Calculated properties

Q: What does r2SCAN+rVV10 with HSE06 band edges give for P4/nmm ZrSiS(001) on F-43m AlP(100) (remark: this method failed a lab check: a barrier's change between two metals on one substrate)?
A: The electron barrier is 1.81 eV and the hole barrier is 0.46 eV.

Q: What does r2SCAN+rVV10 with HSE06 band edges give for β-W(100) on CdO(100) (remark: this method failed a lab check: a barrier's change between two metals on one substrate)?
A: The electron barrier is -1.46 eV and the hole barrier is 2.34 eV.

Task: estimate the r2SCAN+rVV10 with HSE06 band edges result for PtIn₂(111) on hexagonal ZnS(0001)A [4H polytype] (remark: this method failed a lab check: a barrier's change between two metals on one substrate).
Answer: electron barrier 1.65 eV and hole barrier 1.80 eV

Task: estimate the r2SCAN+rVV10 with HSE06 band edges result for Bi(0001) on rhombohedral BaTiO₃(11-20) (remark: this method failed a lab check: a barrier's change between two metals on one substrate).
Answer: electron barrier 0.59 eV and hole barrier 3.08 eV

Q: What does r2SCAN with HSE06 band edges give for a film of Gd₃Si₅ on Si(111), with segregated S (remark: this method failed its lab check; 4f levels left out)?
A: The electron barrier is 0.31 eV and the hole barrier is 0.81 eV.

Task: estimate the r2SCAN with hybrid band edges result for amorphous Al0.6P0.4O1.16N0.5 on 4H-SiC (remark: a learned potential made the glass; this method failed a lab check: barrier for electrons).
Answer: electron barrier 1.893 eV

Task: estimate the r2SCAN+rVV10 with HSE06 band edges result for LiTl(110) on B(01-12) (remark: this method failed a lab check: a barrier's change between two metals on one substrate).
Answer: electron barrier 1.43 eV and hole barrier 0.62 eV

Task: estimate the r2SCAN+rVV10 with HSE06 band edges result for Ti₂GaN(0001) on Ho₂O₃(100) (remark: this method failed a lab check: a barrier's change between two metals on one substrate; 4f levels left out).
Answer: electron barrier 1.75 eV and hole barrier 3.79 eV

Task: estimate the r2SCAN+rVV10 with HSE06 band edges result for TaB₂(0001) on BaSrTi₂O₆(100) [perovskite (110)] (remark: this method failed a lab check: a barrier's change between two metals on one substrate).
Answer: electron barrier 0.08 eV and hole barrier 3.22 eV

Task: estimate the r2SCAN+rVV10 with HSE06 band edges result for Li(100) on KSnAs(10-10) (remark: this method failed a lab check: a barrier's change between two metals on one substrate).
Answer: electron barrier 0.32 eV and hole barrier 0.54 eV

Q: What does r2SCAN with HSE06 band edges give for a film of ScSe on GaAs(001) (remark: this method failed its lab check)?
A: The electron barrier is 0.64 eV and the hole barrier is 0.59 eV.

Q: What does r2SCAN+rVV10 with HSE06 band edges give for CrB(021) on CaNb₂O₆(110) (remark: this method failed a lab check: a barrier's change between two metals on one substrate)?
A: The electron barrier is 0.74 eV and the hole barrier is 4.54 eV.

Task: estimate the r2SCAN with HSE06 band edges result for a film of LuSi on 4H-SiC(0001) (remark: this method failed its lab check).
Answer: electron barrier 1.16 eV and hole barrier 1.98 eV

Q: What does r²SCAN give for the MoSi₂/Si interface with MoSi₂(001) ∥ Si(110) (remark: an idealized interface; this method failed its lab check)?
A: The electron barrier is 0.54 eV and the hole barrier is 0.24 eV.

Q: What does r2SCAN with HSE06 band edges give for VCoSi on AlN(10-10) (remark: this method failed its lab check)?
A: The electron barrier is 2.52 eV and the hole barrier is 3.09 eV.

Q: What does r2SCAN+rVV10 with HSE06 band edges give for TaP(101) on B₄C(010) (remark: this method failed a lab check: a barrier's change between two metals on one substrate)?
A: The electron barrier is 1.96 eV and the hole barrier is 1.82 eV.